AgMnPtO6 (silver manganese platinum oxide) (C2/c, monoclinic) by r²SCAN → V_zz(Ag) -11.5 ×10²¹ V/m², asymmetry parameter η of the Ag EFG tensor 0.40, V_zz(Mn) 1.18 ×10²¹ V/m², asymmetry parameter η of the Mn EFG tensor 0.11, Mn quadrupolar coupling magnitude 9.43 MHz, highest Mn NQR frequency 2.82 MHz
Cs2YGaI6 (cesium yttrium gallium iodide) (Fm-3m, cubic) by r²SCAN+rVV10 → V_zz(Cs) 0.00 ×10²¹ V/m², V_zz(Y) 0.00 ×10²¹ V/m², V_zz(Ga) 0.00 ×10²¹ V/m², V_zz(I) 19.0 ×10²¹ V/m², asymmetry parameter η of the I EFG tensor 0.00, I quadrupolar coupling magnitude 316 MHz
Fe2HNaO8P2 (P-1, triclinic) by r²SCAN+U → V_zz(Na) -0.51 ×10²¹ V/m², asymmetry parameter η of the Na EFG tensor 0.28, Na quadrupolar coupling magnitude 1.28 MHz, highest Na NQR frequency 0.648 MHz, V_zz(H) 2.54 ×10²¹ V/m², asymmetry parameter η of the H EFG tensor 0.14
Ag3AsCa3Sb2 (P-62m, hexagonal) by r²SCAN → V_zz(Sb) -17.4 ×10²¹ V/m², asymmetry parameter η of the Sb EFG tensor 0.00, Sb quadrupolar coupling magnitude 229 MHz, highest Sb NQR frequency 68.6 MHz, V_zz(As) 14.6 ×10²¹ V/m², asymmetry parameter η of the As EFG tensor 0.00
SrNi5Sb2 (strontium nickel antimonide) (Immm, orthorhombic) by r²SCAN → V_zz(Sr) 4.35 ×10²¹ V/m², asymmetry parameter η of the Sr EFG tensor 0.40, Sr quadrupolar coupling magnitude 32.0 MHz, highest Sr NQR frequency 5.27 MHz, V_zz(Sb) -9.79 ×10²¹ V/m², asymmetry parameter η of the Sb EFG tensor 0.73
intermetallic Mg3PdAl3Sn2 (P-62m, hexagonal) by r²SCAN → V_zz(Sn) 0.33 ×10²¹ V/m², asymmetry parameter η of the Sn EFG tensor 0.00
intermetallic ZnGa5Al6 (C2/m, monoclinic) by r²SCAN → V_zz(Zn) -1.67 ×10²¹ V/m², asymmetry parameter η of the Zn EFG tensor 0.02, Zn quadrupolar coupling magnitude 4.94 MHz, highest Zn NQR frequency 1.48 MHz
FeCoP (iron cobalt phosphide) (P4/nmm, tetragonal) by r²SCAN → V_zz(P) -3.13 ×10²¹ V/m², asymmetry parameter η of the P EFG tensor 0.00
C2F4I2 (P21/c, monoclinic) by r²SCAN+rVV10 → V_zz(C) 2.76 ×10²¹ V/m², asymmetry parameter η of the C EFG tensor 0.95, V_zz(I) 119 ×10²¹ V/m², asymmetry parameter η of the I EFG tensor 0.07, I quadrupolar coupling magnitude 1987 MHz, highest I NQR frequency 596 MHz
Bi3InS6 (R3m) by r²SCAN+rVV10 → V_zz(In) 9.95 ×10²¹ V/m², asymmetry parameter η of the In EFG tensor 0.00, In quadrupolar coupling magnitude 186 MHz, highest In NQR frequency 31.0 MHz
intermetallic MnPd6Ag (P4/mmm, tetragonal) by r²SCAN → V_zz(Mn) -0.46 ×10²¹ V/m², asymmetry parameter η of the Mn EFG tensor 0.00, Mn quadrupolar coupling magnitude 3.69 MHz, highest Mn NQR frequency 1.11 MHz, V_zz(Ag) 0.57 ×10²¹ V/m², asymmetry parameter η of the Ag EFG tensor 0.00
Fr4HfPo4 (I-42m, tetragonal) by r²SCAN+rVV10 → V_zz(Po) 4.88 ×10²¹ V/m², asymmetry parameter η of the Po EFG tensor 0.04